DFT results

With r2SCAN meta-GGA, we obtain for SrCuGe₂ (Cmcm) a single-crystal elastic constant C11 of 91.4 GPa, a single-crystal elastic constant C12 of 44.3 GPa, a single-crystal elastic constant C13 of 39.0 GPa, a single-crystal elastic constant C22 of 126 GPa, a single-crystal elastic constant C23 of 58.3 GPa and a single-crystal elastic constant C33 of 113 GPa.

Calculations on ScRh₂In (Fm3̄m) with r2SCAN meta-GGA yield a single-crystal elastic constant C11 of 259 GPa, a single-crystal elastic constant C12 of 119 GPa and a single-crystal elastic constant C44 of 89.4 GPa.

Calculations on SrBi₂B₄O₁₀ (P1̄) with r2SCAN meta-GGA yield a single-crystal elastic constant C11 of 146 GPa, a single-crystal elastic constant C12 of 26.5 GPa, a single-crystal elastic constant C13 of 53.4 GPa, a single-crystal elastic constant C22 of 71.7 GPa, a single-crystal elastic constant C23 of 32.9 GPa and a single-crystal elastic constant C33 of 155 GPa.

With r2SCAN meta-GGA, we obtain for Pd₅Se₄ (P2₁/c) a single-crystal elastic constant C46 of 1.2 GPa.

With r2SCAN+rVV10, we obtain for Cu₂CdGeTeSe₃ (Cm) a single-crystal elastic constant C11 of 105 GPa, a single-crystal elastic constant C12 of 35.4 GPa, a single-crystal elastic constant C13 of 52.9 GPa, a single-crystal elastic constant C22 of 103 GPa, a single-crystal elastic constant C23 of 54.2 GPa and a single-crystal elastic constant C33 of 78.7 GPa.

With r2SCAN+rVV10, we obtain for C14H22Cl4N4 (P-1) a single-crystal elastic constant C24 of 4.9 GPa, a single-crystal elastic constant C25 of 4.7 GPa, a single-crystal elastic constant C26 of 4.5 GPa, a single-crystal elastic constant C34 of 1.6 GPa, a single-crystal elastic constant C35 of 2.2 GPa and a single-crystal elastic constant C36 of 1.6 GPa.

With r2SCAN+rVV10, we obtain for C₄H₅ON₂Br (P1̄) a single-crystal elastic constant C44 of 2.8 GPa, a single-crystal elastic constant C55 of 10.0 GPa, a single-crystal elastic constant C66 of 8.1 GPa, a single-crystal elastic constant C14 of -0.6 GPa, a single-crystal elastic constant C15 of 7.9 GPa and a single-crystal elastic constant C16 of -2.9 GPa.

With r2SCAN meta-GGA, we obtain for CaIrGe₂ (Cmcm) a single-crystal elastic constant C11 of 181 GPa, a single-crystal elastic constant C12 of 47.3 GPa, a single-crystal elastic constant C13 of 105 GPa, a single-crystal elastic constant C22 of 92.0 GPa, a single-crystal elastic constant C23 of 32.2 GPa and a single-crystal elastic constant C33 of 121 GPa.

Calculations on Ba₂RhPdIn₄ (Amm2) with r2SCAN meta-GGA yield a single-crystal elastic constant C44 of 22.7 GPa, a single-crystal elastic constant C55 of 24.5 GPa and a single-crystal elastic constant C66 of 43.2 GPa.

Calculations on Ca₄In₃Ge (Pmm2) with r2SCAN meta-GGA yield a single-crystal elastic constant C11 of 61.0 GPa, a single-crystal elastic constant C12 of 32.8 GPa, a single-crystal elastic constant C13 of 29.9 GPa, a single-crystal elastic constant C22 of 49.5 GPa, a single-crystal elastic constant C23 of 17.8 GPa and a single-crystal elastic constant C33 of 81.6 GPa.

Calculations on SnSb₄Se₇ (P3̄m1) with r2SCAN+rVV10 yield a single-crystal elastic constant C11 of 90.4 GPa, a single-crystal elastic constant C12 of 26.3 GPa, a single-crystal elastic constant C13 of 21.6 GPa, a single-crystal elastic constant C33 of 40.9 GPa, a single-crystal elastic constant C44 of 22.4 GPa and a single-crystal elastic constant C14 of 10.7 GPa.

With r2SCAN meta-GGA, we obtain for Y2Zr (I4/mmm) a single-crystal elastic constant C11 of 81.4 GPa, a single-crystal elastic constant C12 of 3.4 GPa, a single-crystal elastic constant C13 of 34.2 GPa, a single-crystal elastic constant C33 of 58.0 GPa, a single-crystal elastic constant C44 of 33.1 GPa and a single-crystal elastic constant C66 of 11.4 GPa.

With r2SCAN meta-GGA, we obtain for Hf₄TaRu₅ (P4/mmm) a single-crystal elastic constant C11 of 371 GPa, a single-crystal elastic constant C12 of 151 GPa, a single-crystal elastic constant C13 of 135 GPa, a single-crystal elastic constant C33 of 389 GPa, a single-crystal elastic constant C44 of 87.5 GPa and a single-crystal elastic constant C66 of 87.7 GPa.

With r2SCAN meta-GGA, we obtain for Au₆Sn₂Sb (C2/m) a single-crystal elastic constant C11 of 160 GPa, a single-crystal elastic constant C12 of 109 GPa, a single-crystal elastic constant C13 of 81.2 GPa, a single-crystal elastic constant C22 of 119 GPa, a single-crystal elastic constant C23 of 64.0 GPa and a single-crystal elastic constant C33 of 99.8 GPa.

Calculations on Ba₈Ga₂Ge (C2/m) with r2SCAN meta-GGA yield a single-crystal elastic constant C46 of 0.5 GPa.

With r2SCAN meta-GGA, we obtain for Zr₂AlSi (P2₁/m) a single-crystal elastic constant C44 of 134 GPa, a single-crystal elastic constant C55 of 72.7 GPa, a single-crystal elastic constant C66 of 73.0 GPa, a single-crystal elastic constant C15 of -27.4 GPa, a single-crystal elastic constant C25 of 16.5 GPa and a single-crystal elastic constant C35 of -9.2 GPa.